DFT results

amorphous In-Zn oxide (In:Zn = 1:2), metal atom (of those within 4 Å) whose 1s level changes most at interstitial H (charge +1) by HSE06 ΔSCF on r2SCAN geometries (remark: not checked against measurements; a learned potential made the glass; without the cell's charged background, about 0.2 eV higher per unit of positive charge; some sites include a lasting rearrangement of the glass) -> In 3d XPS binding-energy shift from the element's average in the defect-free film (mean over 6 In-occupied sites) 0.21 eV, lowest In 3d binding energy shift among 6 In sites with respect to the In average in the defect-free film -0.02 eV, In 3d binding energy minus its mean over In atoms in the defect-free film, highest of 6 sites where the atom in question is In 0.48 eV
amorphous oxide with a metal composition of In:Ga:Zn = 4:2:3, In atom (with a share of the trapped electrons; neighbours O at 2.16, 2.19, 2.24 and 2.24 Å; nearest metal In at 3.16 Å; 1.96 Å from the defect) at an O vacancy holding one H (charge -1; as H on metal; the missing O was bonded to 3 In and 1 Zn; nearest metals In at 2.0 Å, In at 2.0 Å, Zn at 2.3 Å, In at 2.7 Å and Zn at 3.2 Å) by HSE06 ΔSCF on r2SCAN geometries (remark: not checked against measurements; a learned potential made the glass; it may ionize in a larger cell; metals trap two of the electrons, and in HSE06 such forms are almost never as stable as charge +1; without the cell's charged background, about 0.2 eV higher per unit of positive charge) -> core-electron binding energy shift ΔCEBE of In 3d from the In mean in the defect-free film -0.93 eV
amorphous In-Ga-Zn oxide (In:Ga:Zn = 3:1:1), In atom (neighbours O at 2.10, 2.11, 2.12, 2.17 and 2.27 Å; nearest metal Ga at 2.85 Å; 2.8 Å from the defect) at interstitial H (charge +1; as a hydroxyl; nearest metals Zn at 2.4 Å, In at 2.6 Å, In at 2.7 Å, In at 2.8 Å and In at 3.4 Å) by r2SCAN ΔSCF (remark: not checked against measurements; a learned potential made the glass; without the cell's charged background, about 0.2 eV higher per unit of positive charge) -> core-electron binding energy shift ΔCEBE of In 3d from the In mean in the defect-free film 0.28 eV
amorphous In-Ga oxide (In:Ga = 1:1), In atom (with a share of the trapped electrons; neighbours O at 2.11, 2.19 and 2.24 Å; nearest metal Ga at 2.62 Å; 1.77 Å from the defect) at an O vacancy holding one H (charge -1; as H on metal; the missing O was bonded to 2 In and 1 Ga; nearest metals Ga at 1.5 Å, In at 1.8 Å, In at 2.3 Å, Ga at 3.0 Å and Ga at 3.3 Å) by r2SCAN ΔSCF (remark: not checked against measurements; a learned potential made the glass; it may ionize in a larger cell; metals trap two of the electrons, and in HSE06 such forms are almost never as stable as charge +1; without the cell's charged background, about 0.2 eV higher per unit of positive charge) -> core-electron binding energy shift ΔCEBE of In 3d from the In mean in the defect-free film -0.35 eV
amorphous oxide with a metal composition of In:Ga:Zn = 1:1:2, In atom (neighbours O at 2.05, 2.11, 2.17, 2.25, 2.27 and 2.55 Å; nearest metal Zn at 3.14 Å; 2.74 Å from the defect) at interstitial H (charge +1; as a hydroxyl; nearest metals Zn at 2.4 Å, In at 2.6 Å, In at 2.7 Å, Zn at 2.9 Å and Zn at 3.0 Å) by LAK ΔSCF on r2SCAN geometries (remark: not checked against measurements; a learned potential made the glass; without the cell's charged background, about 0.2 eV higher per unit of positive charge) -> core-electron binding energy shift ΔCEBE of In 3d from the In mean in the defect-free film 0.43 eV
amorphous oxide with a metal composition of In:Ga:Zn = 2:1:2, In atom (neighbours O at 2.07, 2.16, 2.21 and 2.52 Å; H at 1.76 Å; nearest metal Ga at 3.08 Å; 1.76 Å from the defect) at an O vacancy holding one H (charge +1; as H on metal; the missing O was bonded to 2 In and 1 Zn; nearest metals In at 2.1 Å, Zn at 2.5 Å, Zn at 2.6 Å, In at 2.7 Å and Zn at 3.2 Å) by LAK ΔSCF on r2SCAN geometries (remark: not checked against measurements; a learned potential made the glass; without the cell's charged background, about 0.2 eV higher per unit of positive charge) -> core-electron binding energy shift ΔCEBE of In 3d from the In mean in the defect-free film 0.31 eV
In-Ga-O in the amorphous phase (In:Ga at. ratio 1:2), In atom (neighbours O at 2.07, 2.13, 2.13, 2.14 and 2.27 Å; nearest metal Ga at 3.04 Å), melt-quench model no. 7, without defects by HSE06 ΔSCF on r2SCAN geometries (remark: not checked against measurements; a learned potential made the glass) -> core-electron binding energy shift ΔCEBE of In 3d from the In mean in the defect-free film -0.12 eV
In-Zn-O in the amorphous phase (In:Zn at. ratio 2:1), In atom (neighbours O at 2.10, 2.20, 2.25, 2.27 and 2.42 Å; H at 1.80 Å; nearest metal In at 3.02 Å; 1.8 Å from the defect) at interstitial H (charge -1; as H on metal; nearest metals In at 1.8 Å, In at 1.9 Å, Zn at 2.9 Å, In at 3.0 Å and In at 3.2 Å) by HSE06 ΔSCF on r2SCAN geometries (remark: not checked against measurements; a learned potential made the glass; usually not the lowest form at this charge; without the cell's charged background, about 0.2 eV higher per unit of positive charge) -> core-electron binding energy shift ΔCEBE of In 3d from the In mean in the defect-free film 0.16 eV
amorphous oxide with a metal composition of In:Ga:Zn = 10:1:1, In atom (with a share of the trapped electrons; neighbours O at 2.11, 2.12 and 2.14 Å; H at 2.25 Å; nearest metal In at 2.87 Å; 1.47 Å from the defect) at an O vacancy with one H 2.3 Å away (charge -1; as H on metal; the missing O was bonded to 3 In; the metals nearest to the vacant site are In at 1.5 Å, In at 1.9 Å, In at 2.3 Å, In at 3.1 Å and In at 3.5 Å) by HSE06 ΔSCF on r2SCAN geometries (remark: not checked against measurements; a learned potential made the glass; it may ionize in a larger cell; metals trap two of the electrons, and in HSE06 such forms are almost never as stable as charge +1; without the cell's charged background, about 0.2 eV higher per unit of positive charge) -> core-electron binding energy shift ΔCEBE of In 3d from the In mean in the defect-free film -0.23 eV
zinc-blende InP [F-43m], Be on In's site next to a vacancy of P, charge +2, atom: In with 3 P at 2.49 to 2.50 Å, 3.1 Å from the defect by HSE06 ΔSCF on r2SCAN geometries (remark: such values missed their lab check, which had only other elements; one k-point can split like atoms by about 0.3 eV) -> binding-energy shift of the In 3d photoemission peak from its position in the defect-free material 1.11 eV
alpha-SnO [P4/nmm], In on Sn's site next to a vacancy of O, charge +1, atom: In with 3 O at 2.28 to 2.41 Å, part of the defect by PBEsol ΔSCF on r2SCAN geometries (remark: such values missed their lab check, which had only other elements) -> In 3d XPS chemical shift vs. In on the Sn site (q = -1) 0.54 eV
amorphous oxide with a metal composition of In:Ga:Zn = 3:1:2, In atom (with a share of the trapped electrons; neighbours O at 2.08, 2.14, 2.19, 2.29 and 2.43 Å; nearest metal Ga at 2.85 Å; 2.31 Å from the defect) at an O vacancy (charge 0; the missing O was bonded to 3 In and 1 Ga; nearest metals In at 1.5 Å, Ga at 1.8 Å, In at 2.3 Å, In at 2.4 Å and Zn at 3.0 Å) by LAK ΔSCF on r2SCAN geometries (remark: not checked against measurements; a learned potential made the glass; it may ionize in a larger cell) -> core-electron binding energy shift ΔCEBE of In 3d from the In mean in the defect-free film -0.28 eV
amorphous InGaZn₄O₇ capped with amorphous HfO₂, In atom (bonded to 5 O at 2.07 to 2.25 Å; 3.3 Å from the defect's centre; 0.6 Å into the amorphous InGaZn4O7 from the interface) at an O vacancy (charge 0; 2.0 Å into the amorphous InGaZn4O7 from the interface) in a stack by PBEsol ΔSCF on HSE06 geometries (remark: atoms' shifts narrowly missed their lab check; one small model of the interface; includes a wider rearrangement of the stack; atoms move off their sites) -> XPS binding-energy shift of In 3d from the same atom's defect-free value 0.28 eV, ΔE_B^initial(In 3d) vs. the same atom without the defect 0.34 eV, In 3d chemical shift due to final-state effects, relative to the same atom in the defect-free system -0.06 eV
wurtzite gallium nitride [P6₃mc], In_Ga–Fᵢ center, charge -1, atom: In with 4 N at 2.12 to 2.13 Å and 1 F at 2.48 Å, part of the defect by HSE06 ΔSCF on r2SCAN geometries (remark: such values missed their lab check, which had only other elements) -> In 3d XPS chemical shift vs. In on the Ga site (q = 0) -0.39 eV
In₂O₃ in the amorphous state, In atom (neighbours O at 2.08, 2.14, 2.26, 2.29 and 2.32 Å; H at 1.85 Å; nearest metal In at 3.04 Å; 1.85 Å from the defect) at an O vacancy holding one H (charge -1; as H on metal; the missing O was bonded to 4 In; nearest metals In at 1.9 Å, In at 2.2 Å, In at 2.4 Å, In at 2.4 Å and In at 3.4 Å) by LAK ΔSCF on r2SCAN geometries (remark: not checked against measurements; a learned potential made the glass; it may ionize in a larger cell; metals trap two of the electrons, and in HSE06 such forms are almost never as stable as charge +1; includes a lasting rearrangement of the glass; without the cell's charged background, about 0.2 eV higher per unit of positive charge) -> core-electron binding energy shift ΔCEBE of In 3d from the In mean in the defect-free film -0.30 eV
amorphous In-Zn oxide (In:Zn = 1:3), In atom (with a share of the trapped electrons; neighbours O at 2.19, 2.22, 2.29 and 2.38 Å; nearest metal Zn at 2.82 Å; 2.88 Å from the defect) at interstitial H (charge -1; as a hydroxyl; nearest metals Zn at 2.4 Å, Zn at 2.7 Å, Zn at 2.7 Å, In at 2.8 Å and In at 2.9 Å) by LAK ΔSCF on r2SCAN geometries (remark: not checked against measurements; a learned potential made the glass; it may ionize in a larger cell; metals trap two of the electrons, and in HSE06 such forms are almost never as stable as charge +1; includes a lasting rearrangement of the glass; without the cell's charged background, about 0.2 eV higher per unit of positive charge) -> core-electron binding energy shift ΔCEBE of In 3d from the In mean in the defect-free film -0.74 eV
amorphous oxide with a metal composition of In:Ga:Zn = 4:1:1, In atom (neighbours O at 2.04, 2.04, 2.07, 2.33 and 2.48 Å; nearest metal In at 3.25 Å; 2.59 Å from the defect) at an O vacancy (charge +2; the missing O was bonded to 4 In; nearest metals In at 2.0 Å, In at 2.6 Å, In at 2.6 Å, In at 2.7 Å and In at 3.6 Å) by HSE06 ΔSCF on r2SCAN geometries (remark: not checked against measurements; a learned potential made the glass; includes a lasting rearrangement of the glass; without the cell's charged background, about 0.2 eV higher per unit of positive charge) -> core-electron binding energy shift ΔCEBE of In 3d from the In mean in the defect-free film 0.50 eV
In-Ga-O in the amorphous phase (In:Ga at. ratio 2:1), In atom (neighbours O at 2.09, 2.11, 2.15, 2.16, 2.24 and 2.34 Å; nearest metal Ga at 3.10 Å), melt-quench model no. 5, without defects by r2SCAN ΔSCF (remark: not checked against measurements; a learned potential made the glass) -> core-electron binding energy shift ΔCEBE of In 3d from the In mean in the defect-free film -0.30 eV
monoclinic gallium oxide, In_Ga–Gaᵢ center, charge +3, on the Ga site with 4 O at 1.84 to 1.87 Å and the Ga site with 6 O at 1.94 to 2.07 Å, atom: In with 6 O at 2.08 to 2.22 Å, part of the defect by PBEsol ΔSCF on r2SCAN geometries (remark: such values missed their lab check, which had only other elements) -> In 3d XPS chemical shift vs. In on the Ga site (q = 0) 1.14 eV
diamond-cubic germanium [Fd3̄m], In_Ge–Si_Ge center, at the measured lattice, charge -1, atom: In with 1 Si at 2.52 Å and 3 Ge at 2.56 Å, part of the defect by PBEsol ΔSCF on r2SCAN geometries (remark: such values missed their lab check, which had only other elements; one k-point can split like atoms by about 0.3 eV) -> In 3d XPS chemical shift vs. In on the Ge site (q = -1) -0.01 eV
amorphous HfO2 on amorphous InGa3Zn2O8, In atom (bonded to 4 O at 2.02 to 2.10 Å; 3.0 Å from the defect's centre; 5.4 Å into the amorphous InGa3Zn2O8 from the interface) at an O vacancy with added 2 H (charge +2; 5.9 Å into the amorphous InGa3Zn2O8 from the interface) in a stack by r2SCAN ΔSCF on HSE06 geometries (remark: atoms' shifts narrowly missed their lab check; one small model of the interface; includes a wider rearrangement of the stack; atoms move off their sites; the passivant doesn't stay bonded at the defect) -> XPS binding-energy shift of In 3d from the same atom's defect-free value 0.28 eV
amorphous In-Ga oxide (In:Ga = 3:1), In atom (with a share of the trapped electrons; neighbours O at 2.10, 2.15 and 2.21 Å; nearest metal In at 3.07 Å; 2.59 Å from the defect) at interstitial H (charge -1; as a hydroxyl; nearest metals In at 2.6 Å, In at 2.6 Å, In at 2.9 Å, In at 3.2 Å and In at 3.5 Å) by HSE06 ΔSCF on r2SCAN geometries (remark: not checked against measurements; a learned potential made the glass; metals trap two of the electrons, and in HSE06 such forms are almost never as stable as charge +1; without the cell's charged background, about 0.2 eV higher per unit of positive charge) -> core-electron binding energy shift ΔCEBE of In 3d from the In mean in the defect-free film 0.11 eV
amorphous oxide with a metal composition of In:Ga:Zn = 5:1:6, In atom (with a share of the trapped electrons; neighbours O at 2.14, 2.19, 2.23 and 2.35 Å; nearest metal Zn at 2.53 Å; 2.51 Å from the defect) at interstitial H (charge -1; as a hydroxyl; nearest metals Zn at 2.3 Å, Zn at 2.4 Å, Zn at 2.5 Å, In at 2.5 Å and Zn at 2.8 Å) by LAK ΔSCF on r2SCAN geometries (remark: not checked against measurements; a learned potential made the glass; it may ionize in a larger cell; metals trap two of the electrons, and in HSE06 such forms are almost never as stable as charge +1; without the cell's charged background, about 0.2 eV higher per unit of positive charge) -> core-electron binding energy shift ΔCEBE of In 3d from the In mean in the defect-free film -0.42 eV
amorphous InGaZnO₄ capped with amorphous HfO₂, In atom (bonded to 4 O at 2.03 to 2.12 Å; 4.8 Å from the defect's centre; 5.6 Å into the amorphous InGaZnO4 from the other interface) at an O vacancy with added 2 H (charge +4; 5.5 Å into the amorphous InGaZnO4 from the interface) in a stack by HSE06 ΔSCF (remark: atoms' shifts narrowly missed their lab check; one small model of the interface; includes a wider rearrangement of the stack; atoms move off their sites; the passivant doesn't stay bonded at the defect) -> core-level shift (CLS) of In 3d from its mean binding energy inside the pristine (defect-free) amorphous InGaZnO₄ 1.07 eV
In-Zn-O in the amorphous phase (In:Zn at. ratio 1:1), In atom (neighbours O at 2.11, 2.12, 2.15 and 2.15 Å; H at 1.88 Å; nearest metal In at 3.19 Å; 1.88 Å from the defect) at interstitial H (charge -1; as H on metal; nearest metals In at 1.9 Å, In at 2.0 Å, In at 2.6 Å, In at 3.2 Å and In at 3.5 Å) by HSE06 ΔSCF on r2SCAN geometries (remark: not checked against measurements; a learned potential made the glass; usually not the lowest form at this charge; without the cell's charged background, about 0.2 eV higher per unit of positive charge) -> core-electron binding energy shift ΔCEBE of In 3d from the In mean in the defect-free film -0.04 eV
amorphous oxide with a metal composition of In:Ga:Zn = 1:4:1, In atom (with a share of the trapped electrons; neighbours O at 2.14, 2.23, 2.42 and 2.47 Å; nearest metal Zn at 2.71 Å; 4.24 Å from the defect) at interstitial H (charge -1; as a hydroxyl; nearest metals Ga at 2.4 Å, Zn at 2.5 Å, Ga at 2.8 Å, In at 2.8 Å and Zn at 3.0 Å) by LAK ΔSCF on r2SCAN geometries (remark: not checked against measurements; a learned potential made the glass; metals trap two of the electrons, and in HSE06 such forms are almost never as stable as charge +1; without the cell's charged background, about 0.2 eV higher per unit of positive charge) -> core-electron binding energy shift ΔCEBE of In 3d from the In mean in the defect-free film -0.63 eV
amorphous oxide with a metal composition of In:Ga:Zn = 2:1:3, In atom (with a share of the trapped electrons; neighbours O at 2.14, 2.21, 2.33 and 2.36 Å; nearest metal Ga at 2.86 Å; 1.87 Å from the defect) at an O vacancy holding one H (charge -1; as H on metal; the missing O was bonded to 2 In and 1 Ga; nearest metals In at 1.9 Å, Ga at 1.9 Å, In at 2.4 Å, Zn at 2.6 Å and Zn at 3.3 Å) by LAK ΔSCF on r2SCAN geometries (remark: not checked against measurements; a learned potential made the glass; it may ionize in a larger cell; metals trap two of the electrons, and in HSE06 such forms are almost never as stable as charge +1; without the cell's charged background, about 0.2 eV higher per unit of positive charge) -> core-electron binding energy shift ΔCEBE of In 3d from the In mean in the defect-free film -0.36 eV
amorphous oxide with a metal composition of In:Ga:Zn = 1:3:2, In atom (with a share of the trapped electrons; neighbours O at 2.13, 2.17 and 2.17 Å; nearest metal In at 2.90 Å; 3.88 Å from the defect) at interstitial H (charge -1; as a hydroxyl; nearest metals Zn at 2.6 Å, Zn at 2.7 Å, Ga at 2.7 Å, In at 2.8 Å and Ga at 2.9 Å) by LAK ΔSCF on r2SCAN geometries (remark: not checked against measurements; a learned potential made the glass; metals trap two of the electrons, and in HSE06 such forms are almost never as stable as charge +1; without the cell's charged background, about 0.2 eV higher per unit of positive charge) -> core-electron binding energy shift ΔCEBE of In 3d from the In mean in the defect-free film -0.22 eV
amorphous In-Zn oxide (In:Zn = 1:5), metal with a share of the trapped electrons at an O vacancy holding one H (charge -1; with two electrons trapped on metals) by LAK ΔSCF on r2SCAN geometries (remark: not checked against measurements; a learned potential made the glass; without the cell's charged background, about 0.2 eV higher per unit of positive charge; most sites may ionize in a larger cell; some sites include a lasting rearrangement of the glass; most sites are probably less stable than at charge +1) -> In 3d XPS binding-energy shift from the element's average in the defect-free film (mean over 10 In-occupied sites) -0.55 eV, lowest In 3d binding energy shift among 10 In sites with respect to the In average in the defect-free film -0.78 eV, In 3d binding energy minus its mean over In atoms in the defect-free film, highest of 10 sites where the atom in question is In -0.32 eV, Zn 2p XPS binding-energy shift from the element's average in the defect-free film (mean over 22 Zn-occupied sites) 0.10 eV, lowest Zn 2p binding energy shift among 22 Zn sites with respect to the Zn average in the defect-free film -0.48 eV, Zn 2p binding energy minus its mean over Zn atoms in the defect-free film, highest of 22 sites where the atom in question is Zn 0.71 eV
amorphous In₂O₃ capped with amorphous HfO₂, In atom (bonded to 5 O at 2.07 to 2.46 Å and 1 S at 2.68 Å; bonded to the added S; 0.9 Å into the amorphous HfO2 from the interface) at an O vacancy with added S (charge +6; 2.2 Å into the amorphous HfO2 from the interface) in a stack by HSE06 ΔSCF (remark: atoms' shifts narrowly missed their lab check; one small model of the interface; includes a wider rearrangement of the stack) -> XPS binding-energy shift of In 3d from the same atom's defect-free value 1.14 eV
amorphous oxide with a metal composition of In:Ga:Zn = 2:1:1, In atom (neighbours O at 2.15, 2.15, 2.18, 2.25 and 2.39 Å; H at 1.84 Å; nearest metal Zn at 3.22 Å; 1.84 Å from the defect) at interstitial H (charge -1; as H on metal; nearest metals In at 1.8 Å, Ga at 1.9 Å, Ga at 2.7 Å, Ga at 3.2 Å and In at 3.2 Å) by r2SCAN ΔSCF (remark: not checked against measurements; a learned potential made the glass; the structure isn't a minimum in HSE06; usually not the lowest form at this charge; includes a lasting rearrangement of the glass; without the cell's charged background, about 0.2 eV higher per unit of positive charge) -> core-electron binding energy shift ΔCEBE of In 3d from the In mean in the defect-free film -0.01 eV
InGaZnO₄ in the amorphous state, metal atom (of those within 4 Å) whose 1s level changes most at an O vacancy (charge +2) by HSE06 ΔSCF on r2SCAN geometries (remark: not checked against measurements; a learned potential made the glass; without the cell's charged background, about 0.2 eV higher per unit of positive charge; some sites include a lasting rearrangement of the glass) -> In 3d XPS binding-energy shift from the element's average in the defect-free film (mean over 24 In-occupied sites) 0.46 eV, lowest In 3d binding energy shift among 24 In sites with respect to the In average in the defect-free film -0.15 eV, In 3d binding energy minus its mean over In atoms in the defect-free film, highest of 24 sites where the atom in question is In 0.90 eV